Simulation summary

According to r2SCAN, tetragonal Mn₅ZnGa₄ [P4/mmm, tetragonal] has a shear modulus of 58 GPa and a Young's modulus of 144 GPa.